Computed values

According to PBEsol ΔSCF on r2SCAN geometries, Mg on Zn's site next to interstitial F in InGaZnO4 in P2/m (Ga and Zn ordered in rows, charge -1, atom: O with 2 Ga at 1.81 to 2.02 Å, 1 Mg at 2.06 Å, 1 Zn at 2.09 Å and 1 F at 2.37 Å, 2.1 Å from the defect) (remark: such values missed their lab check) has an O 1s BE shift referenced to the same crystallographic site in the pristine host of -0.78 eV and an O 1s XPS chemical shift vs. the mean of all oxygen sites in the defect-free crystal of -0.69 eV.